Q: What does r2SCAN+rVV10//rev-vdW-DF2 give for AlI on the Al-terminated (110) surface of Al₃Ti (remark: the same calculation in rev-vdW-DF2 missed its lab check on binding energies)?
A: The Gibbs adsorption energy within the harmonic approximation at 200 °C and 10 Pa is -1.41 eV, the Gibbs adsorption energy within the harmonic approximation at 300 °C and 10 Pa is -1.17 eV and the Gibbs adsorption energy within the harmonic approximation at 400 °C and 10 Pa is -0.93 eV.

Task: estimate the DLPNO-CCSD(T)/CBS//B3LYP-D4 plus ωB97M-V/SMD solvation with no outer waters and a literature proton hydration energy result for the dissociation step [Hg(OH)(H₂O)₂]⁺ = [Hg(OH)₂(H₂O)] + H⁺ (aqueous) (remark: the same calculation in ωB97M-V/SMD missed its lab check; the method's mean absolute error on like measurements is 4.4 log units).
Answer: negative base-10 logarithm of the acid dissociation constant at 25 °C -1.6

Q: What does RPBE give for a 5-atom Ru cluster on TiN(111), with a full layer of O in the places of the next N (unreacted with the surface) (remark: the same calculation in r2SCAN+rVV10 missed its lab check; an idealized termination)?
A: The energy of the heaped or upright form less the flat-lying form is -1.47 eV.

Task: estimate the r2SCAN+rVV10 result for atomic N adsorbed on θ-TaN(0001), with a full layer of NH in the places of the next N (1.12 adsorbates per nm²) (remark: an idealized termination; a bond of the surface opens).
Answer: Bader net charge on the adsorbed molecule or its fragments -0.89 e, change in surface work function due to the adsorbate 0.27 eV and size of the Hirshfeld-partitioned spin moment on the adsorbed species 0.00 μ_B

Task: estimate the ωB97M-V//PBE0-D3(BJ) result for the gas-phase reaction Zr(NEt2)(OMe)3 → ZrH(OMe)3 + EtN=CHMe (remark: not checked against measurements; the saddle lies below the separated products).
Answer: ΔH‡_298K for a single step 151.0 kJ mol⁻¹, single-step Gibbs free energy barrier at 298 K and 1 bar 157 kJ mol⁻¹, single-step Gibbs free energy barrier at 500 K and 1 bar 160 kJ mol⁻¹ and single-step Gibbs free energy barrier at 700 K and 1 bar 162 kJ mol⁻¹

Task: estimate the transition-state theory on optB88-vdW//r2SCAN+rVV10 result for the reaction WOCl4 → WOCl3* + Cl* at a full inhibitor layer of butanethiol (bound by BuSH → C4H9* + S* + ½ H2; 2.7 per nm²) on clean (110) facet of W (1.48 nm² surface unit cell, gas-phase pressure of 10 Pa) (remark: not checked against measurements; an unconfirmed saddle; each molecule is taken to wait as the bound ion; the inhibitors move aside, over an unknown barrier; the top may be a constrained point on the way into the layer; with estimated vibrations).
Answer: log10(k_−1/s⁻¹) for the reverse step at 400 °C 3.8

Task: estimate the transition-state theory on HSE06-D3(BJ)//r2SCAN+rVV10 result for the reaction O-H* + Hf(NEtMe)4 → O-Hf(NEtMe)3* + HNEtMe (Hf(NEtMe)4 = tetrakis(ethylmethylamido)hafnium) at a full inhibitor layer of acetic acid (bound by AcOH + OH* → C2H3O2* + H2O; 3.4 per nm²) on a-SiO₂ with a surface OH coverage of 4.1 per nm² (1.45 nm² surface unit cell, gas-phase pressure of 10 Pa) (remark: not checked against measurements; from a constrained structure, not a true saddle; one patch of a glass that a learned potential made; the slab has a lower form; with estimated vibrations).
Answer: lg(r_net / s⁻¹) per site, competing pathways excluded, T = 150 °C -5.4, lg(r_net / s⁻¹) per site, competing pathways excluded, T = 250 °C -5.9 and lg(r_net / s⁻¹) per site, competing pathways excluded, T = 350 °C -6.2

Q: What does r²SCAN give for an O atom (bonded to 4 Zn at 1.86 to 2.18 Å) in In-Ga-Zn oxide (amorphous, 1:1:2 metal atomic ratio) (defect-free quenched configuration #6) (remark: such values missed their lab check; a learned potential made the glass)?
A: The ¹⁷O NMR quadrupolar coupling parameter C_Q is -1.88 MHz and the electric field gradient asymmetry parameter is 0.84.

Q: What does HSE06 ΔSCF on r2SCAN+rVV10 geometries give for a C atom (in C2H5; bonded to 2 H and C, and to Al of the surface) of reacted GaEt3 (split into C4H10Ga (on Al and O) and C2H5 (on Al)) on bare (0001) surface of α-Al₂O₃ (adsorbate coverage of 0.73 per nm²) (remark: not checked against measurements; other products may be lower)?
A: The core-level C 1s binding-energy shift (relative to C bonded to 2 H, C and Ga in gaseous GaEt3) is -1.42 eV.

Task: estimate the r2SCAN-D4//ωB97X-D3(BJ) result for gaseous MgH(OiPr) (name: hydrido(isopropoxo)magnesium) (remark: not checked against measurements).
Answer: IE_v 8.94 eV, adiabatic ionization energy (AIE) 8.61 eV, adiabatic EA 0.41 eV and E(neutral) − E(anion) at the anion's equilibrium geometry 0.96 eV

Task: estimate the r²SCAN result for an O atom (bonded to 2 Ga and 1 Zn; 3.59 Å from the defect) at interstitial H (charge -1; as a hydroxyl; nearest metals Zn at 2.5 Å, Ga at 2.5 Å, In at 2.6 Å, Zn at 2.6 Å and Zn at 2.9 Å) in In-Ga-Zn oxide (amorphous, 1:3:6 metal atomic ratio) (remark: not checked against measurements; a learned potential made the glass; metals trap two of the electrons, and in HSE06 such forms are almost never as stable as charge +1; includes a lasting rearrangement of the glass; without the cell's charged background, about 0.2 eV higher per unit of positive charge; with the core hole its sign may differ).
Answer: initial-state O 1s core-level binding energy shift relative to the O average in the defect-free film 0.11 eV and initial-state O 1s core-level binding energy shift relative to the same atom in the defect-free structure 0.09 eV

Q: What does r2SCAN+rVV10 give for anatase TiO2 with 1 Zr for Ti in 8 formula units ((001) film at 0% biaxial strain, space group P-42m, the ideal anatase cell's axes a ≤ b) (remark: this method missed its lab check; r2SCAN+rVV10 missed a lab check of how strain shifts anatase's soft mode)?
A: The a-axis soft-mode frequency is 99 cm^-1, the wavenumber of the soft transverse optical phonon polarised along b is 99 cm^-1, the wavenumber of the soft transverse optical phonon polarised along c is 306 cm^-1, the ratio of the soft-mode dielectric strength to the ionic permittivity along a is 0.32, the ratio of the soft-mode dielectric strength to the ionic permittivity along b is 0.32 and the fraction of the c-axis ionic permittivity due to the soft mode is 0.45.

Q: What does transition-state theory on r2SCAN+rVV10 give for the reaction Hf(NMe2)4 → C8H23HfN4* + H* (by C-H scission; Hf(NMe2)4 = tetrakis(dimethylamido)hafnium) at a full inhibitor layer of butanethiol (bound by BuSH → C4H9S* + ½ H2; 5.7 per nm²), less one molecule per cell, on clean (0001) facet of Ru (1.57 nm² surface unit cell, gas-phase pressure of 10 Pa) (remark: not checked against measurements; an unconfirmed saddle; with estimated vibrations)?
A: The Arrhenius parameter Ea for the rate constant from the adsorbed state at 250 °C is 2.01 eV, the log₁₀ of the Arrhenius prefactor for the surface reaction starting from the adsorbed state, in s⁻¹, at 250 °C is 8.6, the lg(k/s⁻¹) for the reaction starting from the adsorbed state, 250 °C is -10.7 and the lg of the reactive collision probability at the surface at 250 °C is -24.5.

Q: What does HSE06-D3(BJ)//r2SCAN+rVV10 give for the reaction N-H* + HfCp(NMe2)3 → N-Hf(C5H5)(NMe2)2* + HNMe2 (HfCp(NMe2)3 = (cyclopentadienyl)tris(dimethylamido)hafnium) at a full inhibitor layer of benzenethiol (bound by PhSH + NH2* → C6H5S* + NH3; 3.4 per nm²), less one molecule per cell, on a-Si₃N₄ with 4.3 NH₂/nm² and 4.3 NH/nm² (1.16 nm² surface unit cell) (remark: not checked against measurements; its edge-sharing tetrahedra may be unusually reactive; one patch of a glass that a learned potential made; the slab has a lower form)?
A: The ETS − E(separated reactants) is 0.79 eV, the Ea from the adsorbed state is 1.71 eV, the change in transition-state energy due to the inhibitor (inhibited − uninhibited, most favorable site on each) is 1.39 eV, the reaction energy from the separated reactants to the adsorbed products is 0.69 eV and the ΔE_rxn (separated reactants → separated products) is 0.06 eV.

Task: estimate the r2SCAN molecular dynamics result for the recoil ejection of Cl from the surface of Si(111), with one H on each top Si atom, then modified (added HCl: 1.7 per nm²) (kick along the outward normal to the Cl atom, which has 1 Cl-Si bond to the surface and lies 0.26 Å below the highest atom, 1.15 nm² cell at 0 K) (remark: not checked against measurements).
Answer: estimated outward translational energy of the desorbed Cl atom after a recoil of 4.911 eV 0.16 eV and estimated outward translational energy of the desorbed Cl atom after a recoil of 6.12 eV 1.55 eV

Task: estimate the r2SCAN+rVV10 result for SiF2 adsorbed on bare Ir(111) (coverage 0.98 per nm², intact).
Answer: Bader net charge on the adsorbed molecule or its fragments 0.91 e and change in surface work function due to the adsorbate 0.33 eV

Q: What does r2SCAN+rVV10 give for a shorted capacitor of wurtzite AlN (0001) between VN(110) electrodes (8 cation planes thick, rock-salt VN strained to fit the film, abrupt single-domain model) (remark: not checked against measurements; the electrode is strained by up to 7.3%; an electrode reconstructed)?
A: The out-of-plane zero-field polarization of the structure at the film center, relative to the layered hexagonal phase is 133.8 μC/cm², the D at the film center is 132.6 μC/cm² and the perpendicular strain ε⊥ at the centre of the film, measured from bulk with the same in-plane lattice is -0.1 %.

Q: What does HSE give for Pt on Si's site in 4H-SiC (space group P63mc) (on the 2b site with 4 C neighbours at a mean 1.89 Å)?
A: The closest platinum–carbon distance, charge state +2 is 1.98 angstrom, the displacement of Pt from the lattice site in charge state +2 is 0.03 angstrom, the closest platinum–carbon distance, charge state +1 is 2.01 angstrom, the displacement of Pt from the lattice site in charge state +1 is 0.04 angstrom, the closest platinum–carbon distance, charge state 0 is 2.02 angstrom and the displacement of Pt from the lattice site in charge state 0 is 0.02 angstrom.

Q: What does r2SCAN+rVV10 give for the etch step *InF + HF(g) → *InF-F + H (on 1 O) (HF splitting its H-F bond; once the site has reacted with 1 HF) on unpassivated surface of amorphous InGaZnO₄ (at a site with one In that starts bonded to O at 1.98, O at 2.07, O at 2.15, O at 2.56 and F at 2.09 Å, 1.16 nm² cell) (remark: one patch of a glass that a learned potential made; charges from the smooth valence density)?
A: The summed Bader partial charge of the atoms supplied by the gas (after reaction, before product desorption) is -0.05 e.

Task: estimate the ωB97M-V without VV10//ωB97X-D3(BJ) result for gaseous V(O)H3 (name: trihydridooxovanadium).
Answer: μ 1.88 D

Task: estimate the transition-state theory on PBE0-D3(BJ) result for the gas-phase reaction NiCl2 + SiH4 → NiHCl + SiH3Cl (remark: not checked against measurements; the saddle lies below the separated products; oxidative addition wasn't searched).
Answer: log10 k_eff (s⁻¹) per molecule at 100 Pa co-reactant pressure and 200 °C -0.7, log10 k_eff (s⁻¹) per molecule at 100 Pa co-reactant pressure and 300 °C 0.2 and log10 k_eff (s⁻¹) per molecule at 100 Pa co-reactant pressure and 400 °C 0.9

Q: What does HSE06+rVV10 on r2SCAN+rVV10 geometries give for V adatom on a free-standing 1T-PtSe₂ monolayer containing a single top-layer Se vacancy (remark: the same calculation in r2SCAN+rVV10 missed its lab check)?
A: The ETS (through-sheet penetration, free atom = 0) is -2.34 eV and the ETS for penetration vs. adatom on the pristine sheet is 0.35 eV.

Q: What does DD-PBE0 on r2SCAN geometries give for an extra In atom in amorphous SiO2 of ordinary density, built by bond switching (charge +2, Fermi level at mid-gap, mean over cells' lowest sites) (remark: not checked against measurements; the glass is a bond-switching model)?
A: The solution energy relative to an isolated In atom is 0.35 eV.

Task: estimate the r²SCAN result for wurtzite Zn₀.₆₇Mg₀.₃₃O with Na on 4.17% of the cation sites and compensating vacancies on 2.08% of the O sites (relaxed lattice parameters and positions (zero stress), one Zn₃₀Mg₁₆Na₂O₄₇ SQS, no configurational averaging) (remark: not checked against measurements).
Answer: a lattice parameter 3.268 angstrom and unit-cell edge c 5.179 angstrom